We ran r²SCAN on AlCoSi (P4mm) and found that its formation energy is -0.34 eV/atom.

We ran r2SCAN+U on F15ScV2Zr2 (R3c) and found that its mass per unit volume is 3.13 g/cm3.